Computed values

With optB88-vdW//rev-vdW-DF2, we obtain for dissociation of adsorbed Si2H6 into 2 adsorbed SiH3 on Ru(0001) at a Si precoverage of 11.8 nm⁻² (slab area 1.02 × 10⁻¹⁴ cm² per cell) (remark: not checked against measurements; the surface itself rearranges; the layer rearranges into a lower form than its reference; the layer has a lower arrangement that the search missed) a reaction energy at infinite separation of the adsorbed species of -1.63 eV. With rev-vdW-DF2, we obtain for *Mo(CH2CHCH2)4 + *H → *Mo(CH2CHCH2)3 + *CH3CHCH2 on Mo(110) (remark: this method puts whole depositions too far uphill) a reaction energy at infinite separation of the adsorbed species of -3.68 eV.